crystal; space group; case; theory; ²⁵Mg quadrupolar coupling constant C_Q [MHz]; atomic spin population (Voronoi partitioning) [electrons]
MgO; Fm-3m; Rh on Mg's site, charge 0, spin 1/2, about D4h symmetry, nucleus: Mg with 6 O at 2.09 to 2.13 Å, 2.98 Å from the atom with the most spin, mean of 8 alike; DD-PBE0 on HSE06 geometries; 1.84; -0.002